ferroelectric orthorhombic HfO2, defect pair of a silicon substitutional on hafnium and a zirconium substitutional on hafnium, charge -1, spin 1/2, about C1 symmetry, nucleus: Zr with 7 O at 2.06 to 2.26 Å, part of the defect, 3.26 Å from the atom with the most spin; PBEsol on HSE06 geometries (remark: the isotropic part is numerically unsure by about 3 MHz; the electron may be partly the host's own; the isotropic part lacks core polarization); ⁹¹Zr Fermi contact term A_iso 2.85 MHz
cubic Y2O3 (space group Ia-3), defect pair of a hafnium substitutional on yttrium and the hydrogen interstitial, charge -1, spin 1/2, on the Y site with 6 O at a mean 2.28 Å, about C1 symmetry, nucleus: Y with 6 O at 2.25 to 2.38 Å, 3.8 Å from the atom with the most spin; HSE06; N↑ − N↓ in the atom's Voronoi cell 0.161 electrons; site-projected net spin of s character (PAW sphere) 0.008 electrons; p-orbital spin population in the atom's PAW sphere 0.025 electrons; d-orbital spin population in the atom's PAW sphere 0.073 electrons; atomic f spin population ρf (PAW sphere) 0.004 electrons
the reaction SiHN(C(CH3)(NCH3))(CH3)* → SiN(C(CH3)(NCH3))(CH3)* + H* on Co/Si-terminated CoSi2(110); RPBE//rev-vdW-DF2; Ea from the adsorbed reactant 0.98 eV
amorphous phase of In-Ga-Zn-O with 2:3:1 cation stoichiometry, Ga atom (bonded to 5 O; 2.58 Å from the defect) at an O vacancy (charge 0; the missing O was bonded to 2 In and 2 Ga; nearest metals Ga at 1.7 Å, In at 1.9 Å, Ga at 2.6 Å, In at 2.7 Å and Ga at 3.6 Å); HSE06 on r2SCAN geometries (remark: such values missed their lab check; a learned potential made the glass); ⁷¹Ga quadrupole coupling constant (C_Q) 25.0 MHz
MgCl2 surface with (10-14) orientation, reaction Mg* + Cl* + CH3SH(g) → Mg(SCH3)* + HCl(g) at a top Mg atom (originally bonded to 5 Cl), in-plane supercell area: 1.56 nm2; RPBE//r2SCAN+rVV10 (remark: not checked against measurements); ligand uptake energy (negative = exothermic) 0.81 eV
Ru(0001), with a quarter layer of O in hcp hollows (2×2), band of the Al-C stretch of CH3 bonded to Al and Ru (mixed with the symmetric Ru-O stretch of O bonded to Al and three Ru; Al-C stretch of CH3 bonded to Al; the lower in wavenumber of 2 such; one mode per cell) at the reacting site after the step AlMe3 → AlMe2* + Me*, 1.0 nm² cell; r2SCAN+rVV10 (remark: such values missed their lab check in r2SCAN+rVV10; the product may have lower forms); ω_harm 519 cm^-1
rock-salt AlN co-doped with 12.5 at.% In and 12.5 at.% Gd (cation basis), 0 GPa, Al36In6Gd6N48 quasirandom supercell, single configuration; r2SCAN+rVV10; ECN(Al) 5.3; mean bond length around Al 2.046 Å; ECN(Gd) 5.9; mean bond length around Gd 2.321 Å; ECN(In) 5.7; mean bond length around In 2.232 Å
initially bare Mo(110), then modified (added H: 28.6 per nm²), recoil ejection of H from the surface, kick along the outward normal to the H atom, which has 1 H-Mo bond to the surface and is outermost, 0.84 nm² cell at 0 K; r²SCAN; hydrogen–molybdenum bond length to the surface before the kick 1.69 Å; Bader charge on the kicked H atom before the kick -0.18 e; average Bader charge on the bonded Mo neighbours prior to recoil 0.96 e
Ag substituting for Ru at the Σ3 (111)[1-10] symmetric tilt grain boundary in CsCl-type RuAl, 3.24 solute atoms per nm²; PBEsol + Landauer transport (remark: the same calculation in r2SCAN missed its lab check on pure metals' clean boundaries; the solute hardly binds there; the solute's site lies off the boundary plane; may not be converged); change in specific resistance relative to the clean grain boundary 0.12 fΩ m²; resistance-area product 1.61 fΩ m²; mean electron reflection probability 69.1 %; ballistic Landauer conductance per unit area 0.4281 ×10¹⁵ S/m²
monoclinic ZrO2 (space group P21/c), arsenic substitutional on zirconium, overall spin moment 1 μB when the defect charge is 0, 0 μB when it is -1; DD-r2SCAN (remark: one charge is never the lowest (negative U)); (0/-1) acceptor level above the valence band 2.20 eV; (0/-1) acceptor level below the conduction band 3.81 eV
amorphous phase of In-Ga-Zn-O with 1:3:6 cation stoichiometry, O atom (bonded to 1 Ga and 2 Zn; to 1 In, 1 Ga and 2 Zn without the defect; 3.44 Å from the defect) at an O vacancy (charge +2; the missing O was bonded to 1 In, 1 Ga and 2 Zn; nearest metals Ga at 2.2 Å, Zn at 2.2 Å, Zn at 2.3 Å, In at 2.5 Å and Zn at 2.9 Å); LAK on r2SCAN geometries (remark: such values missed their lab check; a learned potential made the glass); C_Q(¹⁷O) 4.65 MHz
amorphous In-Zn oxide (In:Zn = 5:1), O atom (neighbours In at 2.08 Å (which has 5 O), In at 2.09 Å (5 O), Zn at 2.18 Å (5 O), In at 2.38 Å (5 O); 1.88 Å from the defect) at an O vacancy (charge +2; the missing O was bonded to 2 In and 1 Zn; nearest metals Zn at 2.3 Å, In at 2.3 Å, In at 2.5 Å, Zn at 3.0 Å and Zn at 3.1 Å), 1 eV broadening, energy scale calibrated to ZnO's measured peak; r2SCAN with a full core hole (remark: not checked against measurements; a learned potential made the glass); O K-edge absorption cross section at the 1st of 3 peaks 1.26 Mb; peak absorption cross section at the oxygen K edge (2nd peak out of 3) 0.63 Mb; O K-edge NEXAFS cross section at the 3rd of 3 maxima 0.53 Mb
amorphous phase of In-Ga-Zn-O with 1:3:2 cation stoichiometry, Zn atom (bonded to 4 O at 1.99 to 2.14 Å), pristine, quenched model 8; r2SCAN with semicore states (remark: such values missed their lab check; a learned potential made the glass); C_Q(⁶⁷Zn) 15.7 MHz
polar o-phase (Pca21) ZrO2 containing uncompensated O vacancies at a site concentration of 3.12%, sharing the in-plane lattice of the polar phase's (111) film at 0% biaxial strain, in the orientation where its own energy is lowest, Zr32O62 computational cell; HSE06 on r2SCAN+rVV10 geometries (remark: not checked against measurements); energy difference from the polar Pca2_1 film, E − E_film(Pca2_1) 0.0 meV per formula unit
Ge(100)-2×1 with the dangling bond of every dimer atom saturated by one Br, etch step H(g) → H (on the site's neighbour Ge), with the surface's Ge-Ge parted (the first reaction of H• near the Ge-Ge back bond of (*Ge)2(*GeBr)GeBr), lateral cell size: 1.28 nm²; HSE06-D3(BJ)//r2SCAN+rVV10 (remark: its k-points omit Γ, so the gap may be too wide; the saddle may be that of another motion); calculated HOMO–LUMO gap of the thin slab at the transition state, including surface states 1.64 eV
aqueous oxidation of the Ge-H bond of GeH2(SiH3)-H (a SiGe cluster model) by H2O2 with NH3, concerted oxidation pathway, 3 extra explicit waters, 1 mol L⁻¹ pre-associated etchant; r2SCAN-D4/SMD//B3LYP-D4 (remark: this method missed its lab check; the change with temperature is unreliable; B3LYP-D4 and ωB97M-V disagree, so the saddle may be misplaced; ωB97M-V's barriers for Ge and SiGe are far above those from measured etch rates); lg(k/s⁻¹) per bond from Eyring theory at 80 °C and c(preassociated etchant) = 1 mol/L -2.8
fluorinated w-ZnO(10-10) (11.9 F/nm²), ligand transfer F* + BFCl2 → Cl* + BF2Cl, which hands Cl to a top Zn atom (originally bonded to 4 F and 1 O), in-plane supercell area: 1.34 nm2; r2SCAN+rVV10 (remark: the surface is metastable, as it has a lower form); zero-point energy contribution to the activation energy from the adsorbed state -0.02 eV; zero-point energy correction to the transition-state energy, relative to the separated reactants 0.03 eV; zero-point vibrational energy correction to the adsorption energy before reaction 0.04 eV; ZPE(separated products) − ZPE(separated reactants) 0.02 eV
2H-WSe2 (P63/mmc) with Br on 6.25% of the Se sites (2.0×10²¹ cm⁻³), bulk layered crystal, periodic array of neutral dopants, at the undoped r2SCAN+rVV10 lattice; r2SCAN+rVV10 (remark: not checked against measurements; rough, as the carriers share unlike valleys); direction-averaged linear strain of the lattice at zero stress -0.021 %; lattice strain Δc/c₀ at zero stress 0.057 %; lattice strain perpendicular to the c axis upon cell relaxation -0.059 %; solute lattice expansion coefficient (linear strain per solute number density) -0.10 Å³; calculated lattice-strain contribution to the doping-induced band gap change 0.003 eV
A-type La2O3, hafnium substitutional on lanthanum, charge +1, on the O site with 4 La at 2.37 to 2.45 Å, atom: O with 1 Hf at 2.17 Å and 4 La at 2.61 to 2.87 Å, 2.2 Å from the defect; r²SCAN; ground-state Bader charge of O -1.41 e; O Bader charge variation ΔQ with respect to the perfect lattice 0.03 e
P at the Ru/Ti coincidence interface (Ru(0001) ∥ Ti(0001)), most compressed Ru site substituted, 1.01 nm² of interface per solute atom, supercell of 16:13 surface unit cells, rotated 13.9°, strain on Ti 2.2% and 2.2%; r²SCAN (remark: not checked against measurements; an idealized interface, with no sites tried inside the Ti; a lower structure may exist); E_seg relative to a substitutional site in bulk Ru (negative if bound) -0.47 eV
IrF6/IrAl(110) adsorption system (Al/Ir-terminated, 3.9 C2H5/nm² preadsorbed), periodic surface cell of 1.02 square nanometres; rev-vdW-DF2; Bader charge on the adsorbate (net) -2.31 e; adsorbate-induced work function change 1.24 eV; highest unscaled harmonic adsorbate frequency ω_max 609 cm^-1
α-Al2O3 (space group R-3c), iron interstitial, spin state with total moment 0 μB for defect charge +2 and 1 μB for defect charge +1, metastable form of the defect at charge +1; HSE06 (remark: the spin is unsure; a lower electronic state was found); total mass-weighted distortion ΔQ (+2/+1) 1.34 amu^½ Å; ΔR_max between charge states +2 and +1 0.16 Å
reaction IrCp(CO)2(g) + 9/5 N2H4(g) → Ir(s) + 18/5 HCN(g) + 2 CO(g) + 3/2 H2(g) + 7/5 CH4(g); optB88-vdW//rev-vdW-DF2 (remark: this method missed its lab check, putting depositions too far uphill); electronic energy change of the reaction, ΔE 2.90 eV; reaction free energy at 200 °C with each gas at 1 bar -1.90 eV; reaction free energy at 300 °C with each gas at 1 bar -2.73 eV; reaction free energy at 400 °C with each gas at 1 bar -3.56 eV
NiAl (space group Pm-3m), randomly distributed substitutional Si on Al sites, concentration 12% on the aluminum sublattice, 6.1 per 100 sites overall; PBEsol; shortest Si–Si distance 2.89 Å; smallest separation between any silicon atom and its nearest aluminum neighbour 2.80 Å; smallest separation between any silicon atom and its nearest nickel neighbour 2.34 Å; shortest Al–Al distance 2.76 Å; smallest separation between any aluminum atom and its nearest nickel neighbour 2.41 Å; shortest Ni–Ni distance 2.54 Å
GaN, defect pair of a beryllium substitutional on gallium and a vacant gallium site, charge -1, spin 3/2, about C1 symmetry, nucleus: N with 3 Ga at 1.92 to 1.93 Å, 3.62 Å from the atom with the most spin, mean of 2 alike; PBEsol on HSE06 geometries; a_iso(¹⁴N) 7.97 MHz; ¹⁴N anisotropic hyperfine constant b (A∥ = a + 2b) 9.57 MHz; CQ(¹⁴N) 2.38 MHz; N↑ − N↓ in the atom's Voronoi cell 0.642 electrons
gas-phase adduct of TaFI4 with HF preceding protonolysis to TaF2I3 and HI, in the singlet electronic state; ωB97X-D3(BJ); scissile Ta–I bond distance 2.72 Å; Ta-I Mayer bond order (bond broken by the reaction) 0.99; scissile H–F bond distance 0.95 Å; H-F Mayer bond order (bond broken by the reaction) 0.88; distance between the Ta and F atoms that become bonded in the reaction 2.48 Å; bond order (Mayer) of the Ta–F bond formed on going from reactants to products 0.22
Si0.5Ge0.5(100)-(2×1), with one H on each dimer atom, then modified (H replaced by F: 6.5 per nm²), recoil ejection of Si from the surface, kick along the outward normal to the Si atom and not to its ligands, which has 3 Si-F and 1 Si-Ge bonds to the surface or its ligands and lies 0.98 Å below the highest atom, 1.22 nm² cell at 0 K, one trajectory after a recoil of 5.487 eV, the departing fragment being the kicked atoms with any ligands that hung on them, less any that have broken away; r2SCAN molecular dynamics; drag-back force on the escaping fragment at 29.43 fs 0.76 eV/Å; drag-back force on the escaping fragment at 58.85 fs 0.13 eV/Å
single Ru-for-Si substitution 5.0 Å under the mixed Ni–Si termination of NiSi(010), axes chosen so that b < a < c; rev-vdW-DF2; Ru height above the topmost atoms of the clean surface -4.80 Å; Ru off-centering distance 0.41 Å; minimum Ru–Ni interatomic distance 2.41 Å; minimum Ru–Si interatomic distance 2.43 Å; partial charge on Ru from Bader analysis -0.23 e; greatest distance moved by a host atom 0.51 Å
amorphous In-Ga-O with In:Ga = 3:1, In atom (bonded to 6 O; 3.95 Å from the defect) at an O vacancy holding one H (charge +1; as H on metal; the missing O was bonded to 3 In and 1 Ga; nearest metals In at 2.0 Å, In at 2.4 Å, Ga at 2.5 Å, In at 2.6 Å and In at 2.8 Å); LAK on r2SCAN geometries (remark: such values missed their lab check, which had only other elements; a learned potential made the glass; includes a lasting rearrangement of the glass; the sign means little, as η is near 1); indium-115 quadrupolar coupling C_Q 184 MHz
MoN (space group Pnma), interstitial Br, another low site, Br takes a site of N and pushes that atom out, Br next to 6 Mo and 9 N, host N displaced off the lattice sites, 0.12 Å from the nearest ideal N site; r²SCAN (remark: rough, from a coarse k-mesh); relaxation volume ΔV_rel 24.6 Å³
reactant complex of the gas-phase ligand exchange Mo((CH3)3CN)2Cl2 + Al(CH3)3 → Mo((CH3)3CN)2(CH3)Cl + Al(CH3)2Cl, in the singlet electronic state; PBE0-D3(BJ)//ωB97X-D3(BJ) (remark: not checked against measurements); enthalpy relative to the separated reactants at 298 K -84.4 kJ mol⁻¹
short-circuited Mo(110)/ZrO2(001)/Mo(110) capacitor with a polar Pca2_1 film, 8 cation planes thick, bcc Mo strained to fit the film, abrupt single-domain model, polarization counted from cubic fluorite, with 1 O removed for each outermost cation at its top interface, polarized away from the top interface, at the interface that the polarization points away from; r2SCAN+rVV10 (remark: not checked against measurements); interplanar distance from the film's interfacial cation layer to the nearest electrode plane 2.61 Å; rumpling of the electrode's first atomic plane 0.12 Å; area-normalized Bader charge of the adjacent half-electrode -3.66 e/nm²